At the rev-vdW-DF2 level, the reaction Ta(HN(CH3)2)(N(CH3)2)3N* → Ta(N(CH3)2)3N* + HN(CH3)2* on N-terminated ε-TaN(10-11) shows a Ta-N distance in the transition state (breaking bond) of 3.20 Å, a magnitude of the transition state's imaginary frequency (rigid slab) of 72 cm-1, a net Bader charge on the adsorbate in the transition state of -0.91 e and a zero-point correction to the forward barrier of -0.07 eV.